Calculated properties

Formula	Space group	System	Theory	Remark	Result
a rearranged form of fluorinated rutile TiO2(110), with terminal F and bridging F, after replacing 3.5 O per nm² by 2 F each	-	1.15 nm² cell	r2SCAN+rVV10	a rebuilt layer, which a real surface needn't reach; sensitive to the slab's thickness	shift of the vacuum level from the unmodified surface (against the potential deep in the slab) -0.11 eV
ZnGaInO4	P2/m	F–W defect pair (F_O–W_In), cation-ordered cell, In site with 6 O neighbours (mean In–O 2.19 Å), O site with 1 Ga + 3 In neighbours (mean 2.15 Å), total moment 1 μB at q = +3 and 2 μB at q = +2	HSE06 + one-dimensional multiphonon theory	the pair isn't bound at some charges; from an extrapolated curve; other routes probably dominate; such values missed their lab check badly, and real capture can be far faster	direct multiphonon capture cross-section at 300 K (electron capture at charge +3) 1.3e-16 cm²; direct multiphonon capture cross-section at 150 K (electron capture at charge +3) 1.1e-16 cm²; direct multiphonon capture cross-section at 450 K (electron capture at charge +3) 1.3e-16 cm²; direct multiphonon capture coefficient at 300 K (electron capture at charge +3) 3.1e-09 cm³/s; activation energy of the capture cross-section near 300 K (electron capture at charge +3) 0.00 eV
amorphous indium-zinc oxide (1:5 In:Zn)	-	O atom (neighbours Zn at 1.94 Å (which has 4 O), Zn at 2.02 Å (4 O), In at 2.11 Å (5 O), In at 2.31 Å (5 O); 2.4 Å from the defect) at an O vacancy (charge +2; the missing O was bonded to 2 In and 2 Zn; nearest metals Zn at 2.3 Å, Zn at 2.4 Å, In at 2.4 Å, In at 2.7 Å and Zn at 2.9 Å)	HSE06 ΔSCF on r2SCAN geometries	not checked against measurements; a learned potential made the glass; without the cell's charged background, about 0.2 eV higher per unit of positive charge	core-level O 1s binding-energy shift (relative to its element's mean in the defect-free film) 0.52 eV
Na/In co-doped rocksalt ZnO with 16.7% Na and 16.7% In on the cation sites	-	fully relaxed Zn32Na8In8O48 supercell, one special quasi-random structure	HSE06 on r2SCAN+rVV10 geometries	not checked against measurements	highest filled level relative to the wurtzite phase's (aligned at the anions) -0.54 eV; lowest empty level relative to the wurtzite phase's (aligned at the anions) 0.55 eV
amorphous InGaZnO_x (In/Ga/Zn molar ratio 3/1/1)	-	O atom (bonded to 3 In and 1 Zn; 3.01 Å from the defect) at an O vacancy holding one H (charge +1; as H on metal; the missing O was bonded to 3 In and 1 Zn; nearest metals In at 2.1 Å, In at 2.2 Å, Zn at 2.6 Å, In at 2.7 Å and Zn at 2.9 Å)	r²SCAN	such values missed their lab check; a learned potential made the glass	quadrupole coupling C_Q of ¹⁷O 2.86 MHz; field-gradient asymmetry η 0.29
wurtzite AlN	P63mc	C–Li defect pair (C_N–Li_Al), charge -2, spin 1/2, about C3v symmetry, nucleus: Al with 4 N at 1.90 to 1.94 Å, 2.8 Å from the atom with the most spin	r2SCAN on HSE06 geometries	the isotropic part lacks core polarization	isotropic ²⁷Al hyperfine coupling a -8.75 MHz; axial ²⁷Al hyperfine coupling b (A∥ = a + 2b) 0.73 MHz
bare monoclinic ZrO2(-111) slab	-	one impact of a neutral 25 eV Ar atom, along the surface normal, aiming point 0.1 Å from the uppermost Zr atom, trajectory missing O at the top by 1.71 Å and Zr 0.9 Å below the top by 0.10 Å, 0 K slab	r²SCAN	not checked against measurements; one trajectory, not a mean; too near zero to tell its sign	lasting energy change (of the relaxed slab and whatever left it, at rest, over the untouched slab and the free projectile) 0.02 eV
the reaction SiH(CH3)3* → SiH(CH3)2* + CH3* on Ru(0001) precovered with 9.8 O per nm²	-	1.02 nm² cell	harmonic transition-state theory on r2SCAN+rVV10//rev-vdW-DF2	the same calculation in rev-vdW-DF2 missed its lab check on clean surfaces' barriers; the barrier may be too high, as the path starts above the reactants' lowest state; the layer rearranges into a higher form than its reference, and a lower one may exist; any barrier to entering the layer is left out; DFT didn't follow the whole path; may be too fast, as any rise to the separated fragments isn't counted	log10 of the reaction probability per collision from the gas (300 °C, if the layer doesn't block it) -4.6
Al on Se's site in free-standing monolayer InSe	-	-	rev-vdW-DF2	-	most stable charge with Fermi level in mid gap 0.00 e
Ga vacancy near the interface of a HfO2 layer on a GaN(0001) substrate	-	6.1 Å deep in GaN from interface 1, the Ga-polar (0001) face of GaN in contact with HfO2, 4-fold N coordinated	HSE	one site in one model; shallow levels aren't counted; the defect moves or rebonds away from this site	stable charge with the Fermi level at the VBM of GaN 3 e; stable charge with the Fermi level at the CBM of GaN -3 e
organosilicate glass (SiCOH) with one methyl group to three Si (modelled as Si30C10O55H30)	-	reaction Si-CH3 + HBr → Si-Br + CH4 of one molecule with one Si-CH3 bond, at one 1.84 Å bond picked for a low transition state, with the attacked Si bonded to 3 O and 1 C, and the leaving C to 3 H and 1 Si at angles of 111°, 111° and 111° to the bond, in the product	r2SCAN+rVV10	the glass is a bond-switching model	distance from the attacked Si to the molecule's Br 2.20 Å
gaseous TiEtCl2	-	name: dichloro(ethyl)titanium	binary-encounter-Bethe (BEB) theory on G0W0 levels//ωB97X-D3(BJ)	not checked against measurements	peak total electron-impact ionization cross section 16.7 Å²; electron energy at the peak of the ionization cross section 71 eV
amorphous Ga-Zn oxide (Ga:Zn = 1:1)	-	O atom (bonded to 2 Ga and 2 Zn; 2.79 Å from the defect) at an O vacancy holding two H (charge 0; as two H on metals; the missing O was bonded to 2 Ga and 1 Zn; nearest metals Ga at 1.8 Å, Ga at 2.1 Å, Zn at 2.1 Å, Ga at 3.5 Å and Zn at 3.7 Å)	HSE06 on r2SCAN geometries	such values missed their lab check; a learned potential made the glass	quadrupole coupling C_Q of ¹⁷O -4.52 MHz
α-cristobalite SiO2(101) with 4.9 NH2 per nm²	-	etch step (*O)Si(OH)3 + H2O(g) → *OH + Si(OH)4(g) (H2O breaking the last Si-O back bond; once the site has reacted with 2 H2O), 1.63 nm² cell	RPBE//r2SCAN+rVV10	r2SCAN+rVV10 missed its lab check on barriers; a lower path may exist; the surface is metastable, as it has a lower form	activation barrier (from the adsorbed state) 1.69 eV; transition-state energy (relative to the separated reactants) 1.51 eV; reverse barrier (from the adsorbed products) 1.82 eV
HI(a) → H(a) + I(a) dissociation step on the Si-terminated Mo5Si3(110) facet	-	-	harmonic transition-state theory on optB88-vdW//rev-vdW-DF2	the same calculation in rev-vdW-DF2 missed its lab check on barriers	log10 of the forward rate constant in s⁻¹ (200 °C) 12.3; log10 of the forward rate constant in s⁻¹ (300 °C) 12.4; log10 of the forward rate constant in s⁻¹ (400 °C) 12.5; log10 of the backward rate constant in s⁻¹ (300 °C, per site at unit coverages) -5.0; log10 of the reaction probability per collision from the gas (300 °C) 0.0
•N≡Si2Al dangling bond with the N replaced by Se, near the interface of Si3N4 on polar-face Al0.25Ga0.75N	-	interface 1, a-Si3N4 on the metal face of Al0.25Ga0.75N(0001), 1.1 Å into the Si3N4	HSE	one site in one model; shallow levels aren't counted; the defect moves or rebonds away from this site; the carrier is trapped on other atoms nearby	stable charge with the Fermi level at the VBM of Al0.25Ga0.75N 2 e; stable charge with the Fermi level at the CBM of Al0.25Ga0.75N 0.00 e
amorphous indium-zinc oxide (2:1 In:Zn)	-	O atom (of a hydroxyl; neighbours Zn at 1.98 Å (which has 4 O), In at 2.21 Å (3 O); H at 0.980 Å; 0.98 Å from the defect) at interstitial H (charge -1; as a hydroxyl; nearest metals Zn at 2.4 Å, In at 2.5 Å, Zn at 2.6 Å, In at 2.8 Å and In at 3.1 Å)	HSE06 ΔSCF on r2SCAN geometries	a learned potential made the glass; metals trap two of the electrons, and in HSE06 such forms are almost never as stable as charge +1; includes a lasting rearrangement of the glass; without the cell's charged background, about 0.2 eV higher per unit of positive charge	core-level O 1s binding-energy shift (relative to its element's mean in the defect-free film) 0.96 eV
β-Si3N4(0001) with 6.0 F and 6.0 NH per nm²	-	band of the Si-F stretch of F bonded to Si (mixed with the antisymmetric Si-N stretch of NH bonded to two Si; motion of the slab's own bonds; 9 modes per cell), 1.5 nm² cell	GGA-PBEsol	not checked against measurements	infrared intensity (per cell, field normal to the surface) 260 km/mol
cleavage of the Si(OH)2-O Si-O bond in ring Si(OH)2O(SiH2O)2 (strained-SiO2 cluster model) by H3PO4 in the presence of H3O⁺, in water	-	3 additional explicit water molecules, 1 M preassociated etchant, associative pathway	ωB97M-V/C-PCM//B3LYP-D4	this method missed its lab check	Gibbs energy barrier at 25 °C (largest rise from the reactants or any minimum reached first) 75.9 kJ/mol; log10 of the Eyring rate per bond in s⁻¹ (25 °C, 1 mol/L of preassociated etchant) -0.5
rhombohedral InGaZnO4 (R3m) with Ta substituting for 11.1% of the Zn (1.4×10²¹ dopants per cm³)	-	periodically doped crystal, Ga and Zn segregated by layer, neutral dopants in a C_s configuration, cell held at the pristine r2SCAN size and shape, no spin-orbit interaction	HSE06 on r2SCAN geometries	not checked against measurements; another form is close in energy, and other methods may prefer it	band velocity relative to the undoped band's (corrected for the array's band folding, at the Fermi surface) 1.04; spectral weight kept by the unfolded band (at the Fermi surface) 96 %; share of the band on Ta (at the Fermi surface) 1.5 %; share of the band on the replaced atom before doping (at the Fermi surface) 1.2 %
hydroxylated monoclinic HfO2(-111), with 2.3 terminal OH and 2.3 bridging OH per nm²	-	surface O atom (bonded to Mo of the adsorbate; accepting an H bond from O; 0.9 Å above the adsorbate-free surface's top heavy atom) beside the adsorbed product of the step O-MoCl4* + H2O → O-MoCl3(OH)* + HCl (earlier: MoCl5 binds at O-H and loses Cl as HCl), coverage 0.76 per nm²	PBEsol ΔSCF on r2SCAN+rVV10 geometries	its lab check passed, but had no case like this; the product may have lower forms	core-level O 1s binding energy (from the vacuum level of the adsorbate-free surface, calibrated to one measured line) 536.48 eV; core-level O 1s binding-energy shift (relative to the substrate's own line) 1.13 eV
amorphous InGaZnO_x (In/Ga/Zn molar ratio 1/3/2)	-	O atom (neighbours Ga at 1.81 Å (which has 4 O), Zn at 1.93 Å (4 O), Zn at 1.95 Å (4 O); 2.73 Å from the defect) at an O vacancy with one H 3.6 Å away (charge -1; as H on metal; the missing O was bonded to 1 Ga and 3 Zn; the metals nearest to the vacant site are Zn at 1.2 Å, Ga at 1.6 Å, Zn at 2.4 Å, Ga at 3.0 Å and Ga at 3.5 Å)	r²SCAN	such values missed their lab check; a learned potential made the glass; metals trap two of the electrons, and in HSE06 such forms are almost never as stable as charge +1	quadrupole coupling C_Q of ¹⁷O 5.49 MHz; field-gradient asymmetry η 0.16
antiparallel (AP) bilayer with MgBr2 above ZrSe2 in the sliding transition from initial AbC AcB to final AbC BaC stacking	-	sites labeled bottom to top, uppercase for anions and lowercase for cations, strained to the same lattice parameter	LDA	not checked against measurements	lattice constant 3.726 Å; change in the electrostatic potential step (vacuum above minus below) -91.0 mV; switchable 2D polarization (half the magnitude of the change in the vertical dipole per area) 0.403 pC/m; sliding barrier (out of AbC AcB stacking) 19.30 meV per unit cell; sliding barrier per area (out of AbC AcB stacking) 1.605 meV/Å²; sliding barrier (out of AbC BaC stacking) 5.56 meV per unit cell
atomic Ta on a single SnS2 sheet (1T polytype, isolated adatom)	-	surface reaction allowed	GGA-PBEsol	the same calculation in r2SCAN+rVV10 missed its lab check; it reacts with the surface, and a lower structure may well be missing	binding energy against the free atom (positive if bound) 7.91 eV